According to LAK on r²SCAN geometries, an O atom (bonded to 2 In and 2 Zn; 2.67 Å from the defect) at an O vacancy holding one H (charge +1; as H on metal; the missing O was bonded to 2 In and 1 Zn; nearest metals Zn at 1.9 Å, In at 2.1 Å, In at 2.3 Å, Ga at 3.2 Å and Ga at 3.3 Å) in amorphous InGaZnO4 (cooled at 270 K/ps) (remark: such values missed their lab check; a learned potential made the glass) has a ¹⁷O quadrupole coupling C_Q (eQV_zz/h) of 2.93 MHz. According to r²SCAN, an O atom (bonded to 1 In, 1 Ga and 1 Zn; 2.77 Å from the defect) at an O vacancy holding one H (charge +1; as H on metal; the missing O was bonded to 4 In; nearest metals In at 2.1 Å, In at 2.3 Å, In at 2.3 Å, In at 2.5 Å and Ga at 3.5 Å) in amorphous In-Ga-Zn-O (In:Ga:Zn = 3:1:2) (remark: such values missed their lab check; a learned potential made the glass) has a ¹⁷O quadrupole coupling C_Q (eQV_zz/h) of 5.39 MHz and an electric-field-gradient (EFG) asymmetry η of 0.45.